We ran HISS on the monoclinic Ga$_{3}$In$_{2}$N$_{3}$As$_{2}$ (010) surface in Cm (5.4 Å film) and found that its electron affinity χ is 4.08 eV.

When the monoclinic Sc$_{2}$Ge$_{2}$Se$_{5}$ (010) surface in Cm (8.2 Å film) is calculated with HISS, the electron affinity χ is 3.35 eV.

When the (010) surface of CuCd2InSe4 in Cm (6.3 Å film) is calculated with r²SCAN, the electron affinity χ is 4.19 eV.

When the triclinic AuSc$_{3}$O$_{6}$ (100) surface in P$\bar{1}$ (12.7 Å film) is calculated with r2SCAN+D3(BJ), the electron affinity χ is 3.54 eV.

We ran rev-vdW-DF2 on the (11-20) surface of Si3CGe2 in P3m1 (3.6 Å film) and found that its electron affinity χ is 4.39 eV.

When the rhombohedral potassium calcium bromide (11$\bar{2}$0) surface in R$\bar{3}$ (7.6 Å film) is calculated with HSE12, the electron affinity χ is 1.96 eV.

When the (010) surface of MgHgZnS3 in Imm2 (4.0 Å film) is calculated with SG4, the electron affinity χ is 3.72 eV.

We ran optB88-vdW on the orthorhombic CdBaO$_{2}$ (001) surface in Pnma (11.9 Å film) and found that its electron affinity χ is 3.67 eV.

When the tetragonal Li$_{4}$OBr$_{2}$ (100) surface in I4/mmm (5.8 Å film) is calculated with WC, the electron affinity χ is 1.96 eV.

When the trigonal CdPb$_{2}$STe$_{2}$ (11$\bar{2}$0) surface in P$\bar{3}$m1 (8.7 Å film) is calculated with HSE, the electron affinity χ is 3.63 eV.

We ran HSE on the orthorhombic ordered InP$_{0.2}$As$_{0.6}$Sb$_{0.2}$ (100) surface in Imm2 (8.7 Å film) and found that its electron affinity χ is 3.82 eV.

We ran r2SCAN+D3(BJ)-ATM on the tetragonal ordered LaAs$_{0.5}$Sb$_{0.5}$ (110) surface in P4/mmm (9.4 Å film) and found that its electron affinity χ is 3.83 eV.

When a (010) film of Cu2SiS3 (about 11 Å thick (on the ordered crystal's own axes), with Se for the outermost S) is calculated with HSE, the electron affinity χ is 3.97 eV.

We ran r²SCAN on the trigonal VCrCsCl$_{6}$ (11$\bar{2}$0) surface in P312 (6.2 Å film) and found that its electron affinity χ is 4.97 eV.

We ran HISS on the (100) surface of Cd5SSe4 in I-4m2 (4.3 Å film) and found that its electron affinity χ is 3.47 eV.

We ran r²SCAN on the trigonal ordered In$_{0.75}$Al$_{0.25}$Sb (11$\bar{2}$0) surface in P3m1 (11.3 Å film) and found that its electron affinity χ is 3.78 eV.